Calculated properties

compound  case  method  remark  result
amorphous GaZnO_x (Ga/Zn = 2/1)  O atom (of those within 4 Å) whose 1s level changes most at an O vacancy holding one H (charge -1; with two electrons trapped on metals)  r2SCAN ΔSCF  not checked against measurements; a learned potential made the glass; without the cell's charged background, about 0.2 eV higher per unit of positive charge; some sites include a lasting rearrangement of the glass; most sites are probably less stable than at charge +1  core-level O 1s binding-energy shift (relative to its element's mean in the defect-free film, mean over 6 sites) -0.40 eV; core-level O 1s binding-energy shift (relative to its element's mean in the defect-free film, lowest of 6 sites) -1.00 eV; core-level O 1s binding-energy shift (relative to its element's mean in the defect-free film, highest of 6 sites) 0.58 eV
gas-phase dissociative ionization e⁻ + SbH(NHMe)2 → SbH(NHMe)⁺ + NHMe + 2 e⁻  -  ωB97M-V//ωB97X-D3(BJ)  not checked against measurements  thermochemical threshold energy at 0 K 9.40 eV